{"formula": "ordered Cu2CdSiTe0.5Se3.5", "sg": "Cm, #8", "xc": "DFT-LDA", "remark": "doubtful: it includes the strain energy of another functional's geometry", "E_mix (ref. Cu2CdSiTe4 and Cu2CdSiSe4, both Aem2) [meV atom⁻¹]": 4.496}